| Compound | Symmetry | System | Theory | Remark | E_surf [J m⁻²] |
|---|---|---|---|---|---|
| Pt2Al3 (11-20) surface | P-3m1 | 4.2 Å slab | HSE06 | doubtful: it includes the strain energy of another functional's geometry | 1.6 |
| MgPtAs (110) surface | F-43m | 8.6 Å slab | PET-OMat-S (machine-learned potential) | - | 0.8 |
| Tl3In2I5 (100) surface | C2/m | 14.0 Å slab | r2SCAN+SOC | doubtful: it includes the strain energy of another functional's geometry | 0.1 |
| thallium periodate (001) surface | I4_1/a | 12.6 Å slab | PET-MAD-S 1.6 (machine-learned potential) | - | 0.2 |
| RuIr (001) surface | Pmma | 18.8 Å slab | HSE06 | doubtful: it includes the strain energy of another functional's geometry | 3.1 |
| CaMgS2 (001) surface | Cmcm | 16.4 Å slab | PET-OMat-S (machine-learned potential) | - | 0.3 |
| CoNi5 (11-20) surface | P-6m2 | 3.7 Å slab | r2SCAN | - | 2.5 |
| Co5GeSi4 (110) surface | P4/m | 18.1 Å slab | PET-OMat-S (machine-learned potential) | - | 0.8 |
| Zr6N5O (010) surface | C2/m | 9.7 Å slab | BLYP | doubtful: it includes the strain energy of another functional's geometry | 2.5 |
| BaBi2O6 (10-11) surface | P-31m | 14.8 Å slab | HSE06 | - | 0.6 |
| SrCo2N2 (100) surface | I4/mcm | 6.0 Å slab | r2SCAN | - | 1.9 |
| GaAl2N3 (100) surface | I-4m2 | 6.3 Å slab | PBEsol | - | 2.2 |
| anticotunnite lithium oxide (001) surface | - | 14.6 Å slab | WC | doubtful: it includes the strain energy of another functional's geometry | 0.7 |
| KCaBiI6 | P312 | (11-20) surface, 7.9 Å film | PBEsol | - | 0.2 |
| HfPtPd2 (100) surface | I4/mmm | 9.9 Å slab | BEEF-vdW | doubtful: it includes the strain energy of another functional's geometry | 1.9 |
| BaCaAs2 (11-20) surface | P-6m2 | 11.8 Å slab | LDA | doubtful: it includes the strain energy of another functional's geometry | 0.8 |
| Pt2AgTe3 | P-3m1 | (0001) surface, 10.3 Å film | r2SCAN | - | 0.2 |
| VCo4Al5 (101) surface | P4/mmm | 5.5 Å slab | r2SCAN | doubtful | 2.5 |
| strontium zirconate (001) surface | C2/c | 11.1 Å slab | SevenNet-0 (machine-learned potential) | - | 0.9 |
| Mg2YCu2Ge2 | R-3m | (11-20) surface, 4.2 Å film | LDA | doubtful: it includes the strain energy of another functional's geometry | 1.1 |
| Mg2Sc3Cu (110) surface | P4/mmm | 6.9 Å slab | PBEsol | - | 1.2 |
| LaPdSn | Pnma | (001) surface, 7.9 Å film | optB88-vdW | doubtful: it includes the strain energy of another functional's geometry | 1.3 |
| VNbO4 (100) surface | P-42_1m | 4.7 Å slab | r2SCAN | - | 1.1 |
| AgAsO3 (110) surface | C2/m | 4.1 Å slab | r2SCAN | doubtful: it includes the strain energy of another functional's geometry | 0.4 |